Calculations on an ordinary bond between two Ge atoms near the GeO$_2$/Ge(001) boundary in model 2 (0.3 Å into the Ge from interface 1, at a site bonded to 3 Ge + 1 O) with hybrid DFT (HSE06) (remark: one site in one model; shallow levels aren't counted) yield a stable charge across the gap of Ge of 0.00 e.